formula  case  functional  remark  core-level As 3d5/2 binding energy (from the vacuum level of the adsorbate-free surface, calibrated to one measured line) [eV]
clean GaAs(110)  surface As atom (bonded to 3 Ga, and to Ga of the adsorbate; 0.2 Å below the adsorbate-free surface's top heavy atom) beside intact adsorbed GaEt3, adsorption density 0.74 nm⁻²  HSE06 ΔSCF on r2SCAN+rVV10 geometries  its lab check passed, but had no case like this; its calibration, in a metal, may not carry over; at best metastable, as a reacted form is lower  45.76